{"compound": "monoclinic ordered In0.375Ga0.5Al0.125Sb", "space_group": "Cm", "system": "point defect V_Ga^{0} (site 4 of 4), 48-atom cell, from the pure elements", "method": "GGA-PBEsol", "formation energy [eV]": 2.2}
{"compound": "V3W2Mo3", "space_group": "Immm", "system": "(100) surface, 6.1 Å film", "method": "HSE", "computed band gap Eg [eV]": 0.0}